With DFT-r2SCAN, we obtain for Ru→Ir substitution (Ru in place of Ir) at the Σ3 (112)[1-10] symmetric tilt GB in CsCl-structure IrAl (most open Ir substitutional site, solute coverage 1/0.88 nm⁻²) (remark: not checked against measurements) a segregation energy from a substitutional site in bulk IrAl (negative if bound) of 0.41 eV.